[r2SCAN+U] Na3 Ni3 O8 Pt1 in P-1, triclinic: formation energy = -1.28 eV per atom